First-principles data

| Formula | Symmetry | Theory | Elastic stiffness constant C33 [GPa] | Elastic stiffness constant C44 [GPa] | Isotropic Poisson ratio (VRH) | Polycrystalline longitudinal elastic wave velocity vl [km/s] | Transverse elastic wave velocity in the polycrystal [km/s] | Debye temperature from elastic constants [K] |
|---|---|---|---|---|---|---|---|---|
| tetragonal W3TaGeSi7 | P4mm, No. 99 | DFT-PBEsol | 502.4 | 204.6 | 0.174 | 6.746 | 4.238 | 579.5 |